## germanium, Pt_i center, neutral, defect concentration 1 × 10²⁰ cm⁻³
HSE06 (partly with r2SCAN force constants) + T-matrix and Boltzmann transport results
remark: the same calculation in r2SCAN missed its lab check; from a small supercell, whose images affect the defect strongly; rough, as an atom is too loosely held to be harmonic
lattice thermal conductivity κL at room temperature with the defect modeled as a massless force-constant perturbation: 40.1 W m-1 K-1

## rhombohedral indium gallium zinc oxide (space group R3m, #160), Ge_Ga center, ordered approximant, net defect charge +1 e, 1×10²⁶ defects/m³, e-ph scattering omitted
HSE06 (partly with r2SCAN force constants) + T-matrix and Boltzmann transport results
remark: the same calculation in r2SCAN missed its lab check on dopants that give free carriers; the defect's scattering is probably a little low; the real, disordered material conducts heat much less well
c-axis lattice thermal conductivity κL at room temperature: 17.5 W m-1 K-1

## zincblende zinc telluride, boron incorporated on the zinc sublattice, charge +1, defect conc. 1E20 cm-3, w/o free-carrier scattering
r2SCAN + T-matrix and Boltzmann transport results
remark: this method missed its lab check on dopants that give free carriers; the defect's scattering is probably a little low
κ_lat at room temperature with the defect modeled as a pure force-constant perturbation: 14.5 W m-1 K-1

## gallium nitride, P_i center, neutral defect, S = 1/2, concentration 1 × 10²⁰ cm⁻³, directionally averaged
HSE06 (partly with r2SCAN force constants) + T-matrix and Boltzmann transport results
remark: the same calculation in r2SCAN missed its lab check; leaves out scattering by the defect's spin or reorientation; from a small supercell, whose images affect the defect strongly
lattice thermal conductivity κL at room temperature with the defect modeled as a massless force-constant perturbation: 109 W m-1 K-1

## zinc-blende silicon carbide, Mn_i center, defect charge +1, carrier-phonon scattering not included
HSE06 (partly with r2SCAN force constants) + T-matrix and Boltzmann transport results
remark: the same calculation in r2SCAN missed its lab check on dopants that give free carriers; the defect's scattering is probably a little low; may not be converged in the phonon mesh
lattice thermal conductivity κL (300 K, 1e17 defects/cm³): 540 W m-1 K-1
κph (T = 300 K, n_def = 1 × 10¹⁸ cm⁻³): 532 W m-1 K-1
κL at room temperature with 1 × 10¹⁹ defects/cm³: 469 W m-1 K-1
κ_latt(300 K) at a defect concentration of 1×10²⁰ cm⁻³: 272 W m-1 K-1
lattice thermal conductivity at room temperature for a defect concentration of 1 × 10²¹ cm⁻³: 105 W m-1 K-1

## cubic boron nitride (space group F-43m, #216), Ti_i center, neutral, defect concentration 1 × 10²⁰ cm⁻³
PBEsol (partly with r2SCAN force constants) + T-matrix and Boltzmann transport results
remark: the same calculation in r2SCAN missed its lab check; from a small supercell, whose images affect the defect strongly
lattice thermal conductivity κL at room temperature with the defect modeled as a massless force-constant perturbation: 359 W m-1 K-1

## zinc oxide, Au_Zn center, defect charge +1, with off-site relaxation of Au, no phonon scattering by electrons or holes, mean over crystal directions
HSE06 (partly with r2SCAN force constants) + T-matrix and Boltzmann transport results
remark: the same calculation in r2SCAN missed its lab check on dopants that give free carriers; the defect's scattering is probably a little low
lattice thermal conductivity κL (300 K, 1e17 defects/cm³): 54.0 W m-1 K-1
κph (T = 300 K, n_def = 1 × 10¹⁸ cm⁻³): 53.0 W m-1 K-1
κL at room temperature with 1 × 10¹⁹ defects/cm³: 46.1 W m-1 K-1
κ_latt(300 K) at a defect concentration of 1×10²⁰ cm⁻³: 28.0 W m-1 K-1
lattice thermal conductivity at room temperature for a defect concentration of 1 × 10²¹ cm⁻³: 10.4 W m-1 K-1

## monoclinic hafnia, Ni_Hf center, defect conc. 1E20/cm3, q = -2, 2 unpaired e⁻, directional avg., excl. free-carrier scattering
PBEsol (partly with r2SCAN force constants) + T-matrix and Boltzmann transport results
remark: the same calculation in r2SCAN missed its lab check on dopants that give free carriers; leaves out scattering by the defect's spin or reorientation; the host's anharmonic force constants fit less well than usual
phonon thermal conductivity at room temperature with the defect's mass mismatch but unchanged force constants: 12.5 W m-1 K-1

## wurtzite AlN (space group P63mc), Ag on Al's site, charge +1, 3 unpaired electrons, no free-carrier scattering, 1e20 defects/cm³
PBEsol (partly with r2SCAN force constants) + T-matrix and Boltzmann transport results
remark: the same calculation in r2SCAN missed its lab check on dopants that give free carriers; the defect's scattering is probably a little low; leaves out scattering by the defect's spin or reorientation; from a small supercell, whose images affect the defect strongly
lattice thermal conductivity perpendicular to the c axis at room temperature: 112 W m-1 K-1
c-axis lattice thermal conductivity κL at room temperature: 115 W m-1 K-1

## bixbyite indium(III) oxide, Co_In center, In site of S6 symmetry, charge state +1, 1 unpaired electrons, carrier scattering excluded, 1×10^20 cm^-3 defects
PBEsol (partly with r2SCAN force constants) + T-matrix and Boltzmann transport results
remark: the same calculation in r2SCAN missed its lab check on dopants that give free carriers; leaves out scattering by the defect's spin or reorientation; the change in the bonds probably reaches beyond the atoms calculated; sensitive to a small gap between the defect's levels
phonon thermal conductivity at room temperature with the defect's mass mismatch but unchanged force constants: 12.5 W m-1 K-1

## β-Ga2O3 (space group C2/m), interstitial Al, charge +3, no free-carrier scattering, averaged over directions
r2SCAN + T-matrix and Boltzmann transport results
remark: this method missed its lab check on dopants that give free carriers; the defect's scattering is probably a little low
lattice thermal conductivity κL (300 K, 1e17 defects/cm³): 18.7 W m-1 K-1
κph (T = 300 K, n_def = 1 × 10¹⁸ cm⁻³): 18.6 W m-1 K-1
κL at room temperature with 1 × 10¹⁹ defects/cm³: 17.5 W m-1 K-1
κ_latt(300 K) at a defect concentration of 1×10²⁰ cm⁻³: 12.5 W m-1 K-1
lattice thermal conductivity at room temperature for a defect concentration of 1 × 10²¹ cm⁻³: 6.25 W m-1 K-1

## zinc-blende Ge0.5Si0.5 (space group F-43m, #216), S_Ge center, ordered structure, neutral charge state, defect concentration 1×10²⁰ cm⁻³
PBEsol (partly with r2SCAN force constants) + T-matrix and Boltzmann transport results
remark: the same calculation in r2SCAN missed its lab check; rough, as its electronic state depends on the k-points; the real, disordered material conducts heat much less well; the force constants are rough
phonon thermal conductivity at room temperature with the defect's mass mismatch but unchanged force constants: 84.5 W m-1 K-1
κ_lat at room temperature with the defect modeled as a pure force-constant perturbation: 25.1 W m-1 K-1